## 2-MnP4, biaxially strained by +1% in the (010) plane
r2SCAN results
min. optical phonon freq. at Γ (imag. as negative): 173.2 cm⁻¹

## BeTe (P42/mnm)
PBEsol results
min. optical phonon freq. at Γ (imag. as negative): 21.47 cm⁻¹
directionally averaged lattice thermal conductivity κL at 300 K: 26.10 W/mK
lattice thermal conductivity κ⊥ (normal to c) at 300 K: 20.46 W/mK
lattice thermal conductivity κL along c at 300 K: 37.37 W/mK
average lattice thermal conductivity of the isotopically pure crystal at 300 K: 31.24 W/mK